Calculated properties

compound; symmetry; system; functional; remark; result
Nb3MoCo3; P6mm; -; PBEsol; doubtful; energy of mixing from Mo4Co3 and Nb4Co3 in the P6/mmm structure -38.15 meV/atom
PtPd9Bi2; P4/mmm; -; BEEF-vdW; -; density of states within about 0.4 eV of the Fermi level 0.979 states/eV per atom
ordered HfS0.2Se1.8; Cm; free-standing 2D crystal, 2-layer; r2SCAN+D3(BJ); -; hole mass (harmonic mean over directions) 0.206 m_e
ZrCo3B2; R-3m; Y substituting for Zr (site 1 of 2), 1-in-6 replacement; OFR2; -; density of states within about 0.4 eV of the Fermi level 0.585 states/eV per atom